First-principles data

Formula; Space group; Case; Method; Computed bandgap [eV]; observed
W3TeO12; P1; -; DD-r2SCANH with spin-orbit coupling; 3.90; -
CdAlAsSe; R3m; -; HSE06; 1.94; -
AgCu3Ga4Se8; P1; -; DD-r2SCANH with spin-orbit coupling; 1.27; -
Mg2CdZnS4; I-42m; -; HSE06; 3.47; -
ordered In0.25Al0.75As; P-43m; start: r²SCAN; GW (G0W0@r2SCAN); 2.44; -
Sc3AuN; Pm-3m; -; HSE06; 0.00; -
ordered Mg0.2Hg0.8O; I-4m2; -; HSE06; 0.00; -
HgZn2SeS2; Cmc2_1; -; HSE06; 1.91; -
Sc2WO6; Pbcn; -; HSE06; 4.40; -
Ca12(SeO)(O2)5F12; P1; -; HSE06; 4.48; -
SrFe2(PO4)2; P21/c; -; r2SCAN+U; 3.32; -
CuSbS3; P21/c; -; DD-RSH-CAM with spin-orbit coupling; 1.97; -
KGa2PS6; P1; -; HSE06; 4.03; -
Cu2MgGeSe4; I-4; -; HSE06; 1.39; -
PdSe (palladium(II) selenide); P4_2/m; -; HSE06; 0.26; band gap 0.2 eV (B34, polycrystal, thermal gap, n-type)
Mg3ZnS4; Pm-3m; -; HSE06; 1.19; -
B2C18O4F12; P21/c; -; HSE06; 1.93; -
Sr2Bi2O2Te3; C2/m; -; HSE06; 1.32; -
InGa7Sb8; F-43m; -; G0W0 with spin-orbit coupling; 0.31; -
NaInTe2; I4/mcm; -; HSE06; 1.41; -
CdBeS2; I-42d; -; r2SCAN; 2.97; -
HgC4N2H14Br4; P2_1/c; -; HSE06; 2.62; -
Cu2HgSiSe4; Pmn2_1; -; HSE06; 1.05; -
GeVF5; C2/c; -; HSE06; 3.09; -